We ran GGA-PBEsol on YScIn2N4 (space group I4/mmm) (at 16 GPa) and found that its lowest zone-centre optic mode frequency (negative when imaginary) is 123.3 1/cm. We ran GGA-PBEsol on tetragonal TlAuBa2O4 (space group P4/mmm, tetragonal) and found that its lowest zone-centre optic mode frequency (negative when imaginary) is -104.5 1/cm, its optical reflectivity at a wavelength of 589 nm is 19.03 %, its refractive index at 589 nm is 2.540, its imaginary part of the refractive index at 589 nm is 0.131, its refractive index at 193 nm is 1.773 and its imaginary part of the refractive index at 193 nm is 1.041. When orthorhombic Ag2CsCl3 (space group Immm, orthorhombic) (fixed RbAg2Cl3 cell) is calculated with r²SCAN, the lowest zone-centre optic mode frequency (negative when imaginary) is 32.67 1/cm, the ε_∞ (isotropic average) is 3.474 and the long-wavelength index of refraction (isotropic average) is 1.864. We ran SevenNet-0 (machine-learned potential) on Ga3AlAsSb3 (space group Pmm2) (+2.4% biaxial strain in the (100) plane, other dimensions held) and found that its lowest zone-centre optic mode frequency (negative when imaginary) is 52.22 1/cm. When rhombohedral Al2Ga3N4Sb (space group R3m, rhombohedral) is calculated with GGA-PBEsol, the lowest zone-centre optic mode frequency (negative when imaginary) is 32.21 1/cm. We ran GGA-PBEsol on CaPb2SnTe4 (space group P2/m) (+2.4% uniaxial strain along [001], other dimensions held) and found that its lowest zone-centre optic mode frequency (negative when imaginary) is 15.77 1/cm. When rhombohedral ZrLi2I6 (space group R-3, rhombohedral) is calculated with HSE06+D3, the lowest zone-centre optic mode frequency (negative when imaginary) is 45.94 1/cm. We ran GGA-PBEsol on trigonal ordered ZnS0.625Te0.375 (space group P3m1, trigonal) and found that its lowest zone-centre optic mode frequency (negative when imaginary) is 24.66 1/cm, its Tr(κ_L)/3 at 300 K is 6.832 W m⁻¹ K⁻¹, its lattice thermal conductivity κ_⊥ (normal to c) at 300 K is 7.690 W m⁻¹ K⁻¹ and its average κ_L at 300 K (isotopically pure) is 7.044 W m⁻¹ K⁻¹. We ran EAM (force field) on tetragonal Al6CuAg (space group P4/mmm, tetragonal) and found that its lowest zone-centre optic mode frequency (negative when imaginary) is 90.41 1/cm. When orthorhombic ordered Hf0.5Ti1.5N (space group Imma, orthorhombic) is calculated with GGA-PBEsol, the lowest zone-centre optic mode frequency (negative when imaginary) is 57.32 1/cm. We ran GGA-PBEsol on FeNaCs2Cl6 double perovskite (+1.5% shear deformation between [001] and [110]) and found that its lowest zone-centre optic mode frequency (negative when imaginary) is 44.03 1/cm. We ran rVV10 on trigonal SnMo3S7Te (space group P3m1, trigonal) (+0.5% [1-100] uniaxial strain) and found that its lowest zone-centre optic mode frequency (negative when imaginary) is 13.17 1/cm. When rhombohedral ordered Mg0.25Hg0.75Se0.25Te0.75 (space group R3m, rhombohedral) ((0001) in-plane biaxial strain of +1.6%, no out-of-plane cell relaxation) is calculated with SOGGA, the lowest zone-centre optic mode frequency (negative when imaginary) is 16.46 1/cm. When tetragonal HgCd2STe2 (space group I-4m2, tetragonal) is calculated with Stillinger-Weber (force field), the lowest zone-centre optic mode frequency (negative when imaginary) is 55.31 1/cm. When trigonal WMnBaO6 (space group P312, trigonal) (-1% [11-20] uniaxial strain) is calculated with r²SCAN, the lowest zone-centre optic mode frequency (negative when imaginary) is 67.36 1/cm. When trigonal Al2Mg2Se3Te2 (space group P-3m1, trigonal) is calculated with rVV10, the lowest zone-centre optic mode frequency (negative when imaginary) is 29.60 1/cm. When hexagonal YN (space group P63/mmc, hexagonal) (+4.5% shear deformation between [1-100] and [11-20]) is calculated with GGA-PBEsol, the lowest zone-centre optic mode frequency (negative when imaginary) is 125.2 1/cm. We ran GGA-PBEsol on tetragonal SnCu2BeTe4 (space group I-4, tetragonal) ([100] axis strained by -2.4%, remaining dimensions unchanged) and found that its lowest zone-centre optic mode frequency (negative when imaginary) is 53.08 1/cm. We ran HISS on ScPt2Si2 (space group I4/mmm) (on the lattice of ScNi2Si2) and found that its lowest zone-centre optic mode frequency (negative when imaginary) is 75.75 1/cm. We ran GGA-PBEsol on tetragonal LiO (space group P42/mnm, tetragonal) and found that its lowest zone-centre optic mode frequency (negative when imaginary) is 97.42 1/cm. When hexagonal BaHOBr (space group P63mc, hexagonal) is calculated with HSE, the lowest zone-centre optic mode frequency (negative when imaginary) is 21.99 1/cm. We ran r²SCAN+D3(BJ)-ATM on trigonal YCu2ScO4 (space group P-3m1, trigonal) and found that its lowest zone-centre optic mode frequency (negative when imaginary) is 42.65 1/cm, its ε_∞ (isotropic average) is 5.101, its long-wavelength index of refraction (isotropic average) is 2.259 and its birefringence (n_e − n_o) is -0.173. We ran SevenNet-0 (machine-learned potential) on trigonal AlGa3N3P (space group P3m1, trigonal) and found that its lowest zone-centre optic mode frequency (negative when imaginary) is 73.19 1/cm. We ran GGA-PBEsol on cubic Ga2FeMn (space group Fm-3m, cubic) (fixed MnFeAl2 cell) and found that its lowest zone-centre optic mode frequency (negative when imaginary) is 190.6 1/cm. When trigonal ordered Hg0.25Mg0.75Se0.75Te0.25 (space group P3m1, trigonal) ((11-20) plane strained biaxially by +1.2%) is calculated with r²SCAN, the lowest zone-centre optic mode frequency (negative when imaginary) is 24.37 1/cm. We ran MACE-MPA-0 (machine-learned potential) on A15 AuTa3 (space group Pm-3n, cubic) ((001) plane strained biaxially by -1%) and found that its lowest zone-centre optic mode frequency (negative when imaginary) is 52.21 1/cm. We ran GGA-PBEsol on LiIrSe2 (space group R-3m) and found that its lowest zone-centre optic mode frequency (negative when imaginary) is 103.0 1/cm. When Ga2SnGeSe2 (space group R3m) is calculated with r²SCAN+rVV10, the lowest zone-centre optic mode frequency (negative when imaginary) is 44.51 1/cm. When trigonal ordered InP0.75As0.25 (space group P3m1, trigonal) ([0001] axis strained by +2.4%, remaining dimensions unchanged) is calculated with GGA-PBEsol, the lowest zone-centre optic mode frequency (negative when imaginary) is 39.44 1/cm. When tetragonal Cd3Pt (space group P4/mmm, tetragonal) is calculated with PET-OMAD-S (machine-learned potential), the lowest zone-centre optic mode frequency (negative when imaginary) is 52.26 1/cm. We ran HSE on wurtzite MgSe (space group P63mc) (-1.5% biaxial strain in the (10-10) plane) and found that its lowest zone-centre optic mode frequency (negative when imaginary) is 58.20 1/cm. We ran GGA-PBEsol on CrIn2SbO8 (space group Cmmm) and found that its lowest zone-centre optic mode frequency (negative when imaginary) is 73.62 1/cm.